Simulation summary

According to DFT (r2SCAN), Au on Si's site in alpha-Si3N4 [P31c] (on the 6c site with 4 N neighbours at a mean 1.74 Å) (remark: this charge state isn't settled) has a Bader charge of the Au atom in charge state +1 of 1.12 e and a Bader charge of the Au atom in charge state -1 of 0.75 e.

At the RPBE//rev-vdW-DF2 level, MoO2Cl2(ads) → MoO2Cl(ads) + Cl(ads) on Si-terminated Mo5Si3(110) (remark: this method puts whole depositions too far uphill) shows a reaction energy E_rxn, non-interacting separate adsorbates of -0.85 eV.

According to r²SCAN+rVV10 on rev-vdW-DF2 geometries, an ordered monolayer of the thiol C11H24OS (R-SH → RS* + H*, R = 11-hydroxyundecyl, H* on a surface anion) on HfO2(-111) (monoclinic, clean surface) (remark: this kind of calculation missed its lab check; at one density or more, protons moved, so the layer isn't quite the equation's product) has a surface density that minimises the energy per molecule, of the two values 2.29 and 4.58 of 2.29 molecules/nm².

At the DFT (LDA) level, erbium-doped Hf0.5Zr0.5O2, monoclinic P21/c polymorph, 6.25% cation-site substitution, 1.56% of O sites vacant as compensation (epitaxially strained to the (001) plane of the polar phase at 0% biaxial strain, in its own lowest-energy orientation, single Hf15Zr15Er2O63 SQS) (remark: not checked against measurements) shows a shortest edge length of the pseudo-cubic unit cell of 5.011 angstrom, a length of the middle pseudocubic axis of 5.206 angstrom and a largest of the three pseudocubic cell lengths of 5.249 angstrom.